Calculated properties

With r²SCAN, we obtain for TaMo₂ in Cmmm a formation energy per atom of -0.16 eV per atom.